Computed values

| Crystal | Symmetry | Functional | Bulk modulus K [GPa] |
|---|---|---|---|
| Ag3BiTe4 | Pmn21 | r2SCAN+rVV10 | 40 |